BaCuCrAs2 (I-4m2), (100) surface, 4.1 Å film; DFT-PBEsol; magnetic moment per atom: 0.60 μB/atom
BGa2P3 (P3m1, No. 156), neutral P vacancy (VP) (next to 1 B), 24-atom supercell, elemental reference states; DFT (r2SCAN); defect formation energy: 3.21 eV
LaAgAsF, (100) film, about 8 Å thick (on the ordered crystal's own axes); HISS; computed band gap E_g: 0.45 eV
double perovskite Ca2InO6Os, Ga on the In site (GaIn), 1 of 4 replaced; DFT (r2SCAN) (remark: not the ground state); total magnetization of the cell: 12 Bohr magnetons; highest spin moment of any atom: 1.612 Bohr magnetons
AuFeO6Sr2 (R-3, No. 148), Ca on the Sr site (CaSr), 1 of 6 replaced; optPBE-vdW (remark: not the ground state; doubtful: it includes the strain energy of another functional's geometry); substitution energy: 0.10 eV
Hg3Te4Zn (R3m, No. 160), (11-20) slab, 6.8 Å slab; N12 (remark: doubtful: it includes the strain energy of another functional's geometry); surface energy: 0.10 J/m^2
Ni2CuTeS5 (Cm); DFT (LDA) (remark: doubtful: it includes the strain energy of another functional's geometry); mixing enthalpy with respect to C2/m Ni2CuTe6 and C2/m Ni2CuS6: 43.80 meV atom⁻¹
delafossite silver aluminium oxide (R-3m, No. 166), As on the O site (AsO), 1 of 14 replaced; DFT (r2SCAN); total magnetization of the cell: 1 Bohr magnetons; highest spin moment of any atom: 0.340 Bohr magnetons
CaAg2Ge2 (I4/mmm), neutral Ag vacancy, 25-atom cell; DFT (r2SCAN); DOS within ~0.4 eV of E_F: 0.348 states/eV per atom
TaW (P4/nmm, No. 129); r2SCAN+SOC; DOS within ~0.4 eV of E_F: 0.720 states/eV per atom
Sc2AlN (P63/mmc), C substituting for N, 12.5% C; HSEsol; DOS within ~0.4 eV of E_F: 0.408 states/eV per atom
NaN3 (R-3m), P substituting for N (4-fold site), 1 in 39; DFT (r2SCAN); substitution energy: 1.06 eV
K2NiF4-type calcium orthosilicate (I4/mmm, No. 139), (100) slab, 3.6 Å slab; PBEsol+D3(BJ); valence band maximum below the vacuum level: 4.43 eV
Mn2PAs (Pmn21), neutral P-on-Mn antisite (site 2 of 2), 32-atom cell, from the pure elements; DFT-PBEsol; defect formation energy: 2.29 eV
Na2CdBr4 (Cmmm), neutral Na interstitial, 28-atom cell; hybrid DFT (HSE06); computed widest gap in the density of states around E_F: 3.928 eV; computed HOMO-LUMO energy gap ΔE_HL: 0.000 eV
Cd2SeTe (I-42d), (110) surface, 8.9 Å film; BLYP; surface energy: 0.18 J/m^2
AsBa2 (Fm-3m, No. 225), (110) slab, 13.6 Å slab; r2SCAN+SOC; DOS within ~0.2 eV of E_F: 0.720 states/eV per atom
Ge2LaPtRh (P4/nmm, No. 129), (100) slab, 8.5 Å slab; hybrid DFT (HSE06); work function Φ: 4.05 eV
niobium(II) sulfide (NbS) (P3m1, No. 156), Ni on the Nb site (NiNb), 1 of 18 replaced; HSE12s; DOS within ~0.4 eV of E_F: 0.453 states/eV per atom
GaIr2Ni (Fm-3m, No. 225), Co on the Ir site (CoIr), 1 of 16 replaced; DFT-PBEsol; DOS within ~0.4 eV of E_F: 0.999 states/eV per atom; spin polarisation near the Fermi level: -22.10 %; total magnetization of the cell: 12.08 Bohr magnetons; highest spin moment of any atom: 1.488 Bohr magnetons
Ge6SSe3Te2 (P3m1, No. 156), neutral Ge vacancy (VGe) (site 6 of 6), 36-atom supercell, elemental reference states; MACE-MPA-0 (machine-learned potential); defect formation energy: -0.05 eV
Al2Ti (I4/mmm, No. 139); DFT-PBEsol; DOS within ~0.4 eV of E_F: 0.635 states/eV per atom
KO3Ru (P21/c, No. 14); BEEF-vdW; magnetic moment per atom: 0.20 μB/atom
AgCaSr (C2/m, No. 12), (001) slab, 21.7 Å slab; DFT-PBEsol; DOS within ~0.2 eV of E_F: 0.781 states/eV per atom